Crystal & System & Method & Remark & Shortest W–W bond length [angstrom] & Longest W-W bond distance [angstrom] & Tungsten–aluminum bond distance to the adsorbate [angstrom] \\
\hline
adsorbate-free W (110) facet & surface W atom (bonded to 10 W, and to Al of the adsorbate; level with the adsorbate-free surface's top heavy atom; one of 2 alike) beside reacted AlMe2Cl (split into C2H6Al (on W) and Cl (on W)), adsorbate coverage of 0.88 per nm² & r²SCAN+rVV10 & other products may be lower & 2.67 & 3.25 & 2.67 \\